Calculated properties

Compound; Symmetry; System; Method; Remark; Result
molybdenum disilicide (MoSi2); I4/mmm; freestanding nanowire (growth direction [001], diameter 0.63 nm), 18 atoms per unit cell, composition Mo6Si12, T = 300 K, transport along the wire axis; PBEsol + non-self-consistent spin-orbit coupling on rescaled r2SCAN geometries; not checked against measurements; "ballistic conductance G_b 4.29 G₀; G_ballistic/A 1.09 ×10¹⁵ S/m²; bulk-normalized ballistic conductance per area 7.74; conductivity normalised by its bulk value at the same constant τ 4.79"
aluminum (Al); Fm-3m; freestanding nanowire (growth direction [100], diameter 0.55 nm), 6 atoms/cell, 300 K, I ∥ wire axis; PBEsol on rescaled r2SCAN geometries; "not checked against measurements; partly reconstructed from the ideal cut"; "ballistic conductance for a Fermi level shift of -0.2 eV 5.00 G₀; ballistic conductance for a Fermi level shift of -0.1 eV 5.00 G₀; ballistic conductance for a Fermi level shift of +0.1 eV 5.64 G₀; ballistic conductance for a Fermi level shift of +0.2 eV 6.08 G₀"
NiSi; Pnma; free-standing 1.28 nm diameter [010] nanowire, 36 atoms per repeat, as Ni18Si18, 300 K, current along the wire; r²SCAN; not checked against measurements; "ballistic conductance G_b 7.81 G₀; G_ballistic/A 0.472 ×10¹⁵ S/m²; bulk-normalized ballistic conductance per area 0.833; conductivity normalised by its bulk value at the same constant τ 0.523"
TiN; Fm-3m; free-standing 0.98 nm diameter [110] nanowire, 24 atoms per repeat, as Ti12N12, 300 K, current along the wire; PBEsol on rescaled r2SCAN geometries; "not checked against measurements; a lower magnetic state may have been missed; very sensitive to the Fermi level"; "ballistic conductance for a Fermi level shift of -0.2 eV 3.82 G₀; ballistic conductance for a Fermi level shift of -0.1 eV 5.87 G₀; ballistic conductance for a Fermi level shift of +0.1 eV 4.62 G₀; ballistic conductance for a Fermi level shift of +0.2 eV 5.17 G₀"